## monoclinic Rb2Li2ThO4 (C2/m), S_O defect (4-fold site), site fraction 1/16
r2SCAN meta-GGA results
remark: doubtful
ΔE_sub: 1.9 eV

## hexagonal Co3Si (P6_3/mmc), Ir_Si defect, site fraction 1/6
PET-OMAD-S (machine-learned potential) results
ΔE_sub: 1.9 eV

## delafossite PdCoO2 (R-3m), Ca substituting for Pd, 1 in 7
DFT (PBEsol) results
ΔE_sub: -2.6 eV

## tetragonal zircon BiVO4 (I41/amd), Ga substituting for V, 1 in 6
MS2 results
remark: doubtful: it includes the strain energy of another functional's geometry
ΔE_sub: 5.8 eV

## BaPt2 (Fd-3m), Pd substituting for Pt, 1 in 16
DFT (PBEsol) results
ΔE_sub: 0.2 eV

## Ti4RuNi3 (P4/mmm), Co substituting for Ni (site 2 of 3), 1 in 12
PET-OMat-S (machine-learned potential) results
ΔE_sub: -0.1 eV

## Cd2Sn2PSb3 (C2), Pb substituting for Sn, 1 in 8
MS1 results
remark: doubtful: it includes the strain energy of another functional's geometry
ΔE_sub: 0.4 eV

## TaSi4C5 (P3m1), Ga substituting for Ta, 1 in 4
DFT (PBEsol) results
ΔE_sub: -0.1 eV

## triclinic K2Cu3Ge5O14 (P-1), Pb_Ge defect (site 3 of 3), site fraction 1/5
PBEsol+D3(BJ) results
remark: doubtful: it includes the strain energy of another functional's geometry
ΔE_sub: 3.5 eV

## trigonal MgYCuP2 (P3m1), Ag_Mg defect, site fraction 1/9
r²SCAN+SOC results
remark: doubtful: it includes the strain energy of another functional's geometry
ΔE_sub: 1.6 eV

## Hf6IrSb2 (P31m), Bi substituting for Sb, 1 in 6
TM results
remark: doubtful: it includes the strain energy of another functional's geometry
ΔE_sub: 1.1 eV

## trigonal Mo3VSeTe7 (P3m1), S_Te defect (site 6 of 7), site fraction 1/21
r2SCAN meta-GGA results
remark: doubtful: it includes the strain energy of another functional's geometry
ΔE_sub: -1.1 eV

## orthorhombic SrSnO3 (C222_1), N_O defect (site 1 of 4), site fraction 1/24
HSE06 hybrid DFT results
remark: doubtful: it includes the strain energy of another functional's geometry
ΔE_sub: 5.3 eV

## ScPdIn5 (P4/mmm), Hf substituting for Sc, 1 in 4
DFT (PBEsol) results
ΔE_sub: 1.1 eV

## perovskite ZnGeO3 (Pnma), As_Zn defect, site fraction 1/8
PET-OMAD-S (machine-learned potential) results
ΔE_sub: 2.5 eV

## triclinic Ta4VMoC4 (P-1), W_Ta defect (site 2 of 2), site fraction 1/12
BLYP results
remark: doubtful: it includes the strain energy of another functional's geometry
ΔE_sub: 1.0 eV

## hexagonal Ti6CoIn2 (P-62m), Sn_In defect, site fraction 1/6
r2SCAN meta-GGA results
ΔE_sub: -0.7 eV

## In4Al3P4As3 (Cm), Se substituting for As (site 2 of 3), 1 in 9
DFT (PBEsol) results
ΔE_sub: 0.2 eV

## monoclinic La6PtSe5 (C2/m), Hf_La defect (site 1 of 2), site fraction 1/18
PET-OMAD-S (machine-learned potential) results
ΔE_sub: 2.0 eV

## WC-type ZrTe, Pb_Zr defect, site fraction 1/18
r2SCAN meta-GGA results
ΔE_sub: 3.1 eV

## Heusler LiNi2Ge, Zn_Ni defect, site fraction 1/16
AM05 results
remark: doubtful: it includes the strain energy of another functional's geometry
ΔE_sub: 0.6 eV

## tetragonal LaAgMo2O8 (I-4), Cu_Ag defect, site fraction 1/4
DFT-LDA results
remark: doubtful: it includes the strain energy of another functional's geometry
ΔE_sub: 0.3 eV

## chalcopyrite CuAlS2, In_Cu defect, site fraction 1/8
r²SCAN+SOC results
remark: doubtful: it includes the strain energy of another functional's geometry
ΔE_sub: 2.2 eV

## gray As (R-3m), Si substituting for As, 1 in 54
HSE06+D3(BJ) results
remark: doubtful: it includes the strain energy of another functional's geometry
ΔE_sub: -0.2 eV

## orthorhombic Mo2RhCo5 (Amm2), Nb_Mo defect (site 1 of 2), site fraction 1/8
PET-OMat-S (machine-learned potential) results
ΔE_sub: -0.5 eV

## triclinic ZnN6 (P1), Al_Zn defect, site fraction 1/4
r2SCAN meta-GGA results
remark: doubtful: the cells may differ in a second way, such as a distortion that only some of them made, so their differences needn't come from the stated change
ΔE_sub: -0.5 eV

## ScFe4Ga (F-43m), Nb substituting for Sc, 1 in 4
r2SCAN meta-GGA results
ΔE_sub: 0.3 eV

## tetragonal CrCuAl (P4/nmm), Zn_Al defect, site fraction 1/8
WC results
remark: doubtful: it includes the strain energy of another functional's geometry
ΔE_sub: 0.5 eV

## tetragonal Ti8CN4 (P-4m2), Mn_Ti defect (site 1 of 4), site fraction 1/16
MACE-MPA-0 (machine-learned potential) results
ΔE_sub: 2.0 eV

## ZnInAsSe (R3m), Cd substituting for Zn, 1 in 7
SevenNet-0 (machine-learned potential) results
ΔE_sub: 0.0 eV

## tetragonal Ca3Mg4Sc (P4/mmm), Na_Ca defect (next to 5 Ca, 8 Mg and 1 Sc), site fraction 1/12
PET-OMat-S (machine-learned potential) results
ΔE_sub: 0.5 eV

## LaIr2GeP (Cmme), Si substituting for Ge, 1 in 6
N12 results
remark: doubtful: it includes the strain energy of another functional's geometry
ΔE_sub: -0.6 eV